Simulation summary

Compound & Case & Method & Remark & F–Al bond length [Å] & F(surface)-Zn(adsorbate) bond distance [Å] \\
\hline
AlN(0001), with three F for every four top Al atoms & surface F atom (bonded to Al, and to Zn of the adsorbate; 0.1 Å below the adsorbate-free surface's top heavy atom) beside intact adsorbed ZnEt2, coverage 1.00 per nm² & r2SCAN+rVV10 & the slab has an unscreened polarization field; at best metastable, as a reacted form is lower; a bond of the surface opens & 1.72 & 2.08 \\